{"compound": "tetragonal PTO", "space_group": "P4mm, #99", "method": "perturbation theory for the dielectric response (r²SCAN)", "electronic permittivity behind the polarons": 6.37}
{"compound": "SrY2Se4 (strontium yttrium selenide)", "space_group": "P2/m, #10", "method": "perturbation theory for the dielectric response (r²SCAN)", "electronic permittivity behind the polarons": 5.51}
{"compound": "NaZr2N3 (sodium zirconium nitride)", "space_group": "Immm, #71", "method": "r2SCAN", "electronic permittivity behind the polarons": 8.79, "static permittivity behind the polarons": 100.3}
{"compound": "ordered BiI2.5Cl0.5", "space_group": "Cm, #8", "method": "perturbation theory for the dielectric response (r²SCAN)", "electronic permittivity behind the polarons": 6.12}
{"compound": "Ga3Po2Br5", "space_group": "P1, #1", "method": "perturbation theory for the dielectric response (r²SCAN)", "electronic permittivity behind the polarons": 5.04}